{"formula": "gas-phase reaction Cu(iPrCp) → Cu + iPrCp", "xc": "PBE0-D3(BJ)", "shortest Cu-C distance to the leaving group in the reactant geometry [Å]": 2.148, "longest Cu-C bond length to the leaving ligand in the reactant [Å]": 2.166, "total Wiberg-Mayer bond order to the leaving ligand": 0.66, "q_Bader(LG), reactant (LG = leaving group) [e]": -0.54, "electronic bond dissociation energy without fragment relaxation [kJ/mol]": 226}